First-principles data

We ran r²SCAN on a neutral N vacancy in Eu4In2N (space group I41/amd) and found that its change in net spin moment caused by a single vacancy is 2.18 μ_B.
When the neutral oxygen vacancy (V_O) in rhombohedral CdCaO2 (space group R-3m, no. 166) is calculated with r²SCAN, the change in net spin moment caused by a single vacancy is 0.00 μ_B.
When a neutral S vacancy in Cu2HgSiS4 (space group Pmn21) is calculated with r²SCAN, the change in net spin moment caused by a single vacancy is 0.00 μ_B.
When the neutral niobium vacancy (V_Nb) in tetragonal Ga3Nb (space group I4/mmm, no. 139) is calculated with r²SCAN, the change in net spin moment caused by a single vacancy is 0.00 μ_B.
When the neutral scandium vacancy (V_Sc) in orthorhombic Zn5AuSc6 (space group Cmmm, no. 65) is calculated with r²SCAN, the change in net spin moment caused by a single vacancy is 0.00 μ_B.
We ran r²SCAN on a neutral N vacancy in DyUN2 (space group R-3m) (remark: 4f moments left out) and found that its change in net spin moment caused by a single vacancy is 0.89 μ_B.
When the neutral scandium vacancy (V_Sc) in orthorhombic ScAsS (space group Pnma, no. 62) is calculated with r²SCAN, the change in net spin moment caused by a single vacancy is 0.00 μ_B.
We ran r2SCAN+rVV10 on the neutral lead vacancy (V_Pb) in rhombohedral Pb4GeTeS4 (space group R3m, no. 160) and found that its change in net spin moment caused by a single vacancy is 0.00 μ_B.
We ran r²SCAN on the neutral carbon vacancy (V_C) in tetragonal TaHfC2 (space group P4/mmm, no. 123) and found that its change in net spin moment caused by a single vacancy is 0.00 μ_B.
We ran r2SCAN+rVV10 on the neutral selenium vacancy (V_Se) in orthorhombic ordered Mg0.6Hg0.4Se (space group Imm2, no. 44) and found that its change in net spin moment caused by a single vacancy is 0.00 μ_B.
When a neutral N vacancy in SmNb2N4 (space group Pnma) is calculated with r²SCAN (remark: 4f moments left out), the change in net spin moment caused by a single vacancy is 0.00 μ_B.
When the neutral selenium vacancy (V_Se) in orthorhombic SnMg2Se4 (space group Pnma, no. 62) is calculated with r2SCAN+rVV10, the change in net spin moment caused by a single vacancy is 0.00 μ_B.
We ran r2SCAN+rVV10 on the neutral copper vacancy (V_Cu) in stannite CdCu2SiTe4 (space group I-42m, no. 121) and found that its change in net spin moment caused by a single vacancy is 0.00 μ_B.
We ran r2SCAN+rVV10 on the neutral aluminum vacancy (V_Al) in rhombohedral AlBiO3 and found that its change in net spin moment caused by a single vacancy is 1 μ_B.
When the neutral gallium vacancy (V_Ga) in tetragonal BiGa2P (space group I-42d, no. 122) is calculated with r²SCAN, the change in net spin moment caused by a single vacancy is 0.00 μ_B.
We ran r2SCAN+rVV10 on the neutral bismuth vacancy (V_Bi) in trigonal BiSb2 (space group P-3m1, no. 164) and found that its change in net spin moment caused by a single vacancy is 0.00 μ_B.
We ran r²SCAN on a neutral N vacancy in Ti9O2N4 (space group P-3c1) and found that its change in net spin moment caused by a single vacancy is 0.00 μ_B.
We ran r²SCAN on the neutral sulfur vacancy (V_S) in cubic potassium thioarsenite (K3AsS3) (space group P2_13, no. 198) and found that its change in net spin moment caused by a single vacancy is 0.00 μ_B.
When a neutral Ag vacancy in BaAg4Te3 (space group P4/mmm) is calculated with r2SCAN+rVV10, the change in net spin moment caused by a single vacancy is 0.00 μ_B.
We ran r²SCAN on the neutral nitrogen vacancy (V_N) in monoclinic WLa2N3 (space group C2/m, no. 12) and found that its change in net spin moment caused by a single vacancy is 0.93 μ_B.
When the neutral tellurium vacancy (V_Te) in tetragonal InKTe2 (space group I4/mcm, no. 140) is calculated with r2SCAN+rVV10, the change in net spin moment caused by a single vacancy is 0.00 μ_B.
When the neutral nitrogen vacancy (V_N) in trigonal AlSiCN (space group P3m1, no. 156) is calculated with r²SCAN, the change in net spin moment caused by a single vacancy is 1 μ_B.
We ran r²SCAN on the neutral yttrium vacancy (V_Y) in rhombohedral AgY4S2 (space group R-3m, no. 166) and found that its change in net spin moment caused by a single vacancy is 1.06 μ_B.
We ran r²SCAN on a neutral O vacancy in BaMn2Ru4O11 (space group C2/c) and found that its change in net spin moment caused by a single vacancy is 0.00 μ_B.